DFT results

gaseous IrI(CO)3, name: tricarbonyliodoiridium / ωB97X-D3(BJ) / Hirshfeld charge on the Ir atom: -0.01 e / Hirshfeld charge on the I atom: -0.20 e / least positive Hirshfeld charge on one carbonyl ligand: 0.01 e / most positive Hirshfeld charge on one carbonyl ligand: 0.10 e
ordered Hf<sub>0.5</sub>Zr<sub>0.5</sub>O<sub>2</sub> (space group Cmmm), iron incorporated on the hafnium sublattice / HSE06 (remark: this method missed its lab check on levels) / zero phonon line (hole capture at charge -2): 3.05 eV / relaxation energy (hole capture at charge -2): 1.07 eV / mean phonon energy (hole capture at charge -2): 72 meV / lower bound on the Huang Rhys factor (hole capture at charge -2): 14.9 / classical barrier to nonradiative capture (hole capture at charge -2): 0.92 eV / emission peak if radiative (hole capture at charge -2): 1.98 eV
1.3×10²¹ cm⁻³ As-doped SiC (polytype 4H, P63mc, C-site dopant fraction 2.78%), periodic array of neutral dopants, site beside 4 Si (hexagonal), at the undoped r2SCAN lattice, site symmetry 3m, no spin-orbit coupling / r²SCAN (remark: not checked against measurements; another form is close in energy, and other methods may prefer it) / shift of the valence band edge on doping (aligned at the host's cores): 0.090 eV / spectral weight kept by the valence band edge: 85 % / share of the valence band edge on As: 10 % / shift of the conduction band edge on doping (aligned at the host's cores): -0.135 eV / spectral weight kept by the conduction band edge: 97 % / share of the conduction band edge on As: 2.5 %
exchange reaction WOF₄(g) + AlCl₃(g) → WOClF₃(g) + AlCl₂F(g) / collision-limit rate theory on PW6B95-D3(BJ)//ωB97X-D3(BJ) (remark: not checked against measurements; no saddle was found, and the real rate may be far lower) / log10 of an upper bound on the rate constant in cm³ molecule⁻¹ s⁻¹ (100 °C, high-pressure limit): -9.7 / log10 of an upper bound on the rate constant in cm³ molecule⁻¹ s⁻¹ (200 °C, high-pressure limit): -9.6 / log10 of an upper bound on the rate constant in cm³ molecule⁻¹ s⁻¹ (300 °C, high-pressure limit): -9.6 / log10 of an upper bound on the rate constant in cm³ molecule⁻¹ s⁻¹ (400 °C, high-pressure limit): -9.5
amorphous SiO2 on β-Ga2O3(010), O atom (bonded to 4 Ga at 1.87 to 2.16 Å; 5.4 Å into the β-Ga2O3 from the interface) in a stack / HSE06 ΔSCF (remark: atoms' shifts narrowly missed their lab check; one small model of the interface) / core-level O 1s binding-energy shift (relative to the mean line inside the β-Ga2O3): 0.12 eV
amorphous In-Ga-Zn-O (In:Ga:Zn = 2:3:1), H atom (no metal; nearest O at 2.27 and 2.44 Å; H at 0.748 Å) at an O vacancy holding two H (charge +1; as H2; the missing O was bonded to 1 In, 2 Ga and 1 Zn; nearest metals Ga at 2.1 Å, Ga at 2.3 Å, In at 2.4 Å, Zn at 2.8 Å and Ga at 3.4 Å) / HSE06 on r2SCAN geometries (remark: not checked against measurements; a learned potential made the glass; this form is never the stable one in HSE06) / isotropic ¹H hyperfine coupling: 18.8 MHz / principal ¹H hyperfine value (smallest in size): 15.9 MHz / principal ¹H hyperfine value (middle in size): 18.2 MHz / principal ¹H hyperfine value (largest in size): 22.4 MHz
Σ9 (114)[1-10] symmetric tilt grain boundary in rock-salt MgO / r²SCAN (remark: not checked against measurements) / work of separation: 2.30 J/m²
gas-phase dissociative electron attachment e⁻ + Zr(NMe2)(OH) → Zr(NMe2) + OH⁻ / CCSD(T)//ωB97X-D3(BJ) (remark: not checked against measurements; a ground state's spin is unsure) / thermochemical threshold energy at 0 K: 3.62 eV